First-principles data

## In2SeS (P-6m2)
PBE+D3(BJ) results
hole conductivity effective mass (directional harmonic mean): 0.165 mₑ
shear modulus (VRH average): 16.09 GPa
E_VRH: 40.62 GPa
elastic tensor component C11: 69.31 GPa
elastic tensor component C12: 24.18 GPa

## TaNbC2 (P4/mmm), with the lattice vectors of TaNbN2
TPSS results
electronic DOS in a window of about ±0.2 eV centered on the Fermi energy: 0.316 states/eV per atom

## cubic perovskite YAlO3 (Pm-3m)
MACE-MPA-0 (machine-learned potential) results
remark: without LO-TO splitting
maximum zone-center phonon frequency (no LO-TO splitting): 745 1/cm

## CoNi2Cu3Sn2 (Pm)
PBEsol results
a: 4.699 angstrom
b lattice parameter: 4.239 angstrom
c lattice constant: 5.208 angstrom
calculated density: 9.675 g/cm3
average nearest-neighbor distance: 2.566 angstrom
angle between the a and c axes of the conventional cell: 90.72 °

## AgCuMg2 (P4/mmm)
PBE results
theoretical band gap E_g: 0.00 eV

## TiAl2NbCo8 (R3m)
MACE-MPA-0 (machine-learned potential) results
remark: without LO-TO splitting
maximum zone-center phonon frequency (no LO-TO splitting): 355 1/cm

## PtCuAl4 (P4/mmm), at p = 2.5 GPa
TPSS results
mean atomic volume: 16.5 Å³ per atom

## ZnS (P63mc), started as P63mc (form 1)
LDA results
remark: doubtful: it includes the strain energy of another functional's geometry
formation energy: -0.90 eV atom⁻¹
measured: ZnS (zinc blende, F-43m): formation enthalpy -203 kJ/mol (298 K)

## RbAgO (P4/nmm), with the lattice vectors of RbKO
revPBE+D3(BJ) results
theoretical E_g (direct): 0.665 eV

## Nb2CuCo (P4/mmm)
PBE results
mean atomic volume: 14.7 Å³ per atom

## PdCoNi (P-6m2)
LDA (VWN) results
net magnetic moment μ: 0.96 μB/atom

## PbSrTi2O6 (Fm-3m)
MACE-MPA-0+D3(BJ) (machine-learned potential) results
shear modulus (VRH average): 102.7 GPa
E_VRH: 259.4 GPa
elastic tensor component C11: 314.0 GPa
elastic tensor component C12: 116.1 GPa
elastic tensor component C44: 105.3 GPa
ν (Hill average): 0.263